DFT results

1. KHgTlTe (No. 216): r²SCAN+rVV10 shortest Hg–Tl bond length 3.49 angstrom, shortest K–Hg bond length 3.49 angstrom, shortest K–Te bond length 3.49 angstrom
2. Mg7ZnIn12 (No. 2): r2SCAN shortest Mg–Zn bond length 2.74 angstrom, shortest Mg–In bond length 3.01 angstrom